Simulation summary

- bare TiN(100) slab, inhibitor layer of thiophene (bound by thiophene → C4H3S* + ½ H2), 1.78 nm² cell, 0.6 molecules per nm²: r2SCAN+rVV10 (remark: its electronic state is in doubt; this layer may not form) mean d(S-Ti) of the bonds to the surface 2.79 Å, mean d(C-Ti) of the bonds to the surface 2.19 Å, average Bader charge on each molecule's largest adsorbed fragment -0.66 e, Δμ<sub>z</sub> of the cell relative to the uninhibited surface, with z along the outward normal and positive meaning positive end outward -0.28 e Å